amorphous InGaZnO4 of low density (5.24 g/cm³), O atom (bonded to 2 Ga and 1 Zn at 1.86 to 1.96 Å), defect-free, quenched sample 8 by r2SCAN (remark: such values missed their lab check; a learned potential made the glass) -> C_Q (e²qQ/h) of ¹⁷O 4.94 MHz, quadrupolar asymmetry 0.60